First-principles data

Within MS-PBEl, a slab cut parallel to the (100) plane of MnAl (roughly 8 angstroms thick, using the ordered phase's crystallographic axes, outermost aluminum atoms replaced by gallium) is found to have a work function φ of 4.6 eV. Within HSE06, substitutional germanium on the carbon site (Ge_C) (next to 1 Ti and 3 W) in trigonal WTiSiC3 (space group P3m1) (substitution level 1/12) is found to have an energy of substitution of 1.5 eV. Within HSE06, ZnSnAsSb (space group Cc) is found to have a calculated largest eigenvalue gap in the neighborhood of the Fermi level of 0.448 eV and a calculated HOMO-LUMO energy gap ΔE_HL of 0.448 eV. TaRuAu (space group I4mm) was studied in MACE-MPA-0 (machine-learned potential), where its elastic modulus C44 equals 88.20 GPa and its Poisson's ratio (Hill) equals 0.339. Within MS-PBEl, substitutional gold on the silver site (Au_Ag) in tetragonal Zr2AgSe4 (space group I41/amd) (substitution level 1/4) is found to have an electronic density of states near the Fermi level (within about 0.4 eV) of 0.433 states/eV per atom. Experimentally, CaWO4 (I41/a) has a formation enthalpy of -1645.2 kJ/mol, or -2.8418 eV/atom (single crystal, 298 K). Within PBEsol, tetragonal CaWO4 is found to have a formation energy per atom of -2.7 eV per atom. A neutral silicon self-interstitial (Si_i) in tetragonal Sr2Zn3Al4Si (space group P-4m2) (30-atom host supercell, chemical potentials taken from the elemental phases) was studied in PET-MAD-S 1.6 (machine-learned potential), where its energy of formation equals 2.8 eV. Within r²SCAN+SOC, the (1 0 0) monoclinic La2PtGa surface (space group P21/m) (11.4 Å thin film) is found to have a work function φ of 3.1 eV. the (1 0 0) monoclinic AuCu2In4 surface (space group C2/m) (10.7 Å thin film) was studied in PET-MAD-S 1.6 (machine-learned potential), where its γ_surf equals 0.9 J/m^2. A 2D sheet of rhombohedral ZrTiSnS6 (space group R3) (2 layers thick) was studied in r²SCAN+D3(BJ) (remark: doubtful: the cells may differ in a second way, such as a distortion that only some of them made, so their differences needn't come from the stated change), where its E_vac − E_CBM equals 5.9 eV. Within PBEsol, a neutral aluminum-on-silver antisite defect (Al_Ag) in rhombohedral Co2AgAl2 (space group R3m) (35-atom supercell) is found to have an electronic density of states near the Fermi level (within about 0.4 eV) of 0.827 states/eV per atom, an electron spin polarization in an energy window around E_F of -33.08 %, a total magnetic moment per cell of 10.48 μB and a maximum local spin moment of 1.180 μB. orthorhombic LaAuAl (space group Imm2) was studied in PET-MAD-S 1.6 (machine-learned potential), where its formation energy per atom equals -0.8 eV per atom.